Computed values

[HSE06] spinel ZnCr₂S₄: calculated bandgap energy = 1.7 eV